## tricarbonyl(1,3-cyclohexadiene)ruthenium adsorbed on bare W(110), coverage 0.88 per nm², intact
vdW-DF2 results
remark: partly dissociated, with a bond stretched by over 18%
d_min(Ru_ads-W_surf): 2.65 Å

## InGaZnO4 (P2/m), Li on Zn's site next to N on O's site, with its cations ordered, on the O site with 2 Ga + 2 Zn neighbours at a mean 2.03 Å, net spin 0 μB at charge 0 and 1 μB at charge -1, in a metastable form at charge 0
HISS + one-dimensional multiphonon theory with HSE06 coupling results
remark: one charge is never the lowest (negative U); a lower electronic state was found; other routes probably dominate; near or past the s-wave limit, so it only shows fast capture; such values missed their lab check badly, and real capture can be far faster
direct NMP hole capture cross section, 300 K, charge state -1: 2.4e-14 cm²

## (111)-oriented silicon with hydrogen surface termination outside the reaction site, band of the scissor of SiH2 bonded to Cl and Si (one mode per cell) at the reacting site after the step SiH2Cl2(g) → SiH2Cl* + Cl* (at two neighbouring top atoms (bare Si and bare Si)), cell covering 1.2 square nanometres
rev-vdW-DF2 results
remark: the product may have lower forms
harmonic wavenumber: 894 1/cm

## amorphous In-Zn oxide (In:Zn = 5:1), O atom (bonded to 2 In and 2 Zn; 3.31 Å from the defect) at an O vacancy holding one H (charge -1; as H on metal; the missing O was bonded to 4 In; nearest metals In at 1.9 Å, In at 2.0 Å, In at 2.3 Å, In at 2.9 Å and Zn at 3.7 Å)
HSE06 on r²SCAN geometries results
remark: such values missed their lab check; a learned potential made the glass; it may ionize in a larger cell; metals trap two of the electrons, and in HSE06 such forms are almost never as stable as charge +1
¹⁷O C_Q: -3.34 MHz

## beta-Ga2O3 (C2/m, No. 12), Ca_Ga-Cl_O, charge +2, spin 1, on the Ga site with 4 O at a mean 1.84 Å and the O site with 3 Ga at a mean 1.91 Å, about C1 symmetry, nucleus: Ga with 4 O at 1.81 to 1.89 Å, 1.89 Å from the atom with the most spin
r²SCAN on HSE06 geometries results
remark: the isotropic part lacks core polarization; in a test radical the isotropic part was over 25% off the all-electron value
Fermi contact term for ⁶⁹Ga: -30.8 MHz
Ga-69 dipolar hyperfine constant A_dip (A∥ = A_iso + 2A_dip): -0.72 MHz

## SiH3OCH3 adsorbed on Si-terminated HfSi(210) (axes b < c < a)
detailed balance with unit sticking on rev-vdW-DF2 results
remark: this method missed its lab check on binding energies
log10 of the desorption rate constant in s⁻¹ at 200 °C: 0.3
log10 of the desorption rate constant in s⁻¹ at 300 °C: 3.3
log10 of the desorption rate constant in s⁻¹ at 400 °C: 5.4

## α-cristobalite SiO2(101) slab with 4.9 single Si–OH groups per square nanometer of surface, reaction Si-O-H* + AlMe3 → Si-O-AlMe2* + CH4 (next cycle's ligand exchange; following O-H* + SiCl4 → O-SiCl3* + HCl and then O-SiCl3* + H2O → O-SiCl2(OH)* + HCl and then O-SiCl2(OH)* + H2O → O-SiCl(OH)2* + HCl and then O-SiCl(OH)2* + H2O → O-Si(OH)3* + HCl; the grafted Si is bonded to one O of the surface), calculated in a cell of 1.63 square nanometers
HSE06-D3(BJ)//r²SCAN+rVV10 with a CCSD(T) cluster correction results
remark: r2SCAN+rVV10 missed its lab check on barriers
reaction barrier with respect to the adsorbed initial state: 0.67 eV
energy of the transition state with respect to the infinitely separated reactants: -0.54 eV
reverse energy barrier from the product state before desorption: 1.76 eV

## one Co adatom on 0.25 ML Cl/Cu(100)
r²SCAN+rVV10 results
remark: this method missed its lab check on metal adatoms; the added element's arrangement is assumed
adatom adsorption energy, E_ads = E(slab+atom) − E(slab) − E(atom): -3.695 eV

## aqueous cleavage of the Ge-Ge bond of Ge(OGeH3)2(GeH3)-GeH3 (a cluster model of germanium under its native oxide) by HF, 3 added explicit waters, c(etchant) = 1 mol/L, along the associative path
ωB97M-V/C-PCM//B3LYP-D4 results
remark: this method missed its lab check; no saddle was found, so a constrained structure stands in for it
relative Gibbs energy of TS2 (Ge-Ge cleavage, 25 °C, separated reactants = 0): 147.0 kJ mol⁻¹

## 4H-SiC (P63mc, No. 186), defect pair of a substitutional S impurity at the C site and a substitutional vanadium impurity at the Si site, 4H polytype, charge 0, spin 3/2, on the quasi-cubic site of C and the quasi-cubic site of Si, about Cs symmetry, nucleus: S with 3 Si at 2.17 Å and 1 V at 2.30 Å, part of the defect, 2.3 Å from the atom with the most spin
HSE06 results
remark: the isotropic part lacks core polarization
sulfur-33 hyperfine interaction principal value closest to zero: -9.02 MHz
³³S A-tensor eigenvalue with the middle absolute value: -9.10 MHz
sulfur-33 hyperfine interaction principal value of greatest magnitude: -9.57 MHz

## dissociative (e,2e) ionization of gas-phase Mn(CF3)(CO)4 to CF3⁺ and neutral Mn(CO)4
ωB97M-V//ωB97X-D3(BJ) results
remark: not checked against measurements; a ground state's spin is unsure
thermochemical threshold Eth(0 K): 11.91 eV

## reaction Co(tmeda)Cl2* → CoCl2* + tmeda* on Si-terminated CoSi2(111) precovered with 2.7 N(CH3)2 per nm², 1.49 nm² cell, tmeda: tetramethylethylenediamine
r²SCAN+rVV10//rev-vdW-DF2 results
remark: the same calculation in rev-vdW-DF2 missed its lab check on clean surfaces' barriers; DFT didn't follow the whole path; further bonds break past the saddle
TS energy vs. gas-phase reactant: -0.21 eV